compound & symmetry & method & remark & result & experiment \\
\hline
Li2PuPd2P2 & R-3m & r²SCAN & - & computed band gap with SOC 0.00 eV & - \\
K2AgSbS4 & Pnn2 & r2SCAN+rVV10 shifted to the HSE06 gap & - & computed energy difference ΔE (absorption onset minus band gap) 0.28 eV; energy at which direct absorption first reaches 10 per micrometre 2.72 eV; absorption coefficient at 589 nm from direct transitions 0.00 per μm; photovoltaic efficiency limit of a 0.5 μm film from direct optical transitions 13.9 % & - \\
C13H18BrNO2 & P21 & r2SCAN+rVV10 & - & average C Bader charge 0.15 e; average H Bader charge 0.13 e; average O Bader charge -1.23 e; average N Bader charge -1.11 e; average Br Bader charge -0.72 e & - \\
rocksalt LaSb & - & HSE & - & computed band gap with SOC 0.00 eV & band gap 0 eV (NaCl type, a metal, no gap) \\
Mn24Fe5 & Fmm2 & r²SCAN & - & average Mn Bader charge 0.00 e; average Fe Bader charge -0.02 e & - \\
CsCoScSe3 & Cmcm & r²SCAN & - & site-averaged Co spin moment (incl. induced contributions) 2.8 μB & - \\
NaUO2(CO3) & Pmn21 & r2SCAN+U & - & computed band gap 1.9 eV & - \\
Sr3Pd4Sb4 & Immm & r2SCAN+rVV10 & - & unscreened Drude ħω_p 3.42 eV; lowest of the three principal unscreened plasma energies 2.42 eV; lowest plasmon energy 12.91 eV; −ε_1/ε_2 at 633 nm 0.20; solar absorptance at zero transmittance 52 %; luminous transmittance T_lum for a 10 nm thin film 52 % & - \\
LaAu8Al2 & P-1 & r²SCAN & metallic, and in good metals electrons carry most of the heat & bulk/shear modulus ratio 4.10; longitudinal elastic wave velocity (v_l) 3.27 km/s; transverse speed of sound 1.40 km/s; mean sound speed 1.59 km/s; T_Debye 178 K; κ_L,min 0.48 W/(m K) & - \\
NbVW2 & F-43m & r²SCAN & - & N(E_F) with SOC 0.84 per eV per atom; spin-orbit-corrected cohesive energy E_coh 6.59 eV atom⁻¹ & - \\
Rb5US6 & C2/m & r2SCAN+rVV10 & - & magnetisation μ_0M 0.030 T; P(E_F) -99 % & - \\
Li3CmAs2 & P-3m1 & r²SCAN & - & average volume per atom 18 A^3/atom & - \\
Zr2V17 & R-3m & r²SCAN & - & Zr-site V_zz 4.77 ×10²¹ V/m²; η_Q(Zr) 0.00; magnitude of the Zr quadrupole coupling constant 20.3 MHz; frequency of the uppermost Zr NQR line 6.09 MHz & - \\
Sr2SnGe2 & P4/mbm & r²SCAN & - & ρλ product along the least favorable axis 25.4 ×10⁻¹⁶ Ω m² & - \\
CaAgIn6 & P4/mmm & r²SCAN & - & average volume per atom 27 A^3/atom & - \\
Cr2PaMoO8 & C2 & r2SCAN+U & - & magnetic moment 0.6 μ_B/atom & - \\
Eu2GaO3F & P4/nmm & r²SCAN & - & absorptive part of the interband relative permittivity at 3 eV 1.2; absorptive part of the interband relative permittivity at 5 eV 1.2 & - \\
KYTeSe & R3m & r2SCAN+rVV10 shifted to the HSE06 gap & - & ordinary-ray index of refraction at a wavelength of 589 nm 2.68; n_c(589 nm) 2.44 & - \\
La3Pt4Sn4 & Immm & r²SCAN & - & absorptive part of the interband relative permittivity at 3 eV 11; absorptive part of the interband relative permittivity at 5 eV 8.6 & - \\
Nb2Fe3Ru & R-3m & r²SCAN & - & Nb-site V_zz 1.26 ×10²¹ V/m²; η_Q(Nb) 0.00; magnitude of the Nb quadrupole coupling constant 9.72 MHz; frequency of the uppermost Nb NQR line 1.62 MHz; Fe-site V_zz -4.15 ×10²¹ V/m²; η_Q(Fe) 0.35 & - \\
Pt2O3F2 & P-1 & r²SCAN & - & average volume per atom 11 A^3/atom & - \\
SrCoO3 & C2/c & r2SCAN+U & elastically unstable & second-order elastic constant C46 6.3 GPa & - \\
La3PdAu2 & Cmmm & r²SCAN & - & average volume per atom 26 A^3/atom & - \\
YScOsO6 & P-31c & r²SCAN & - & formation energy per atom -2.6 eV atom⁻¹ & - \\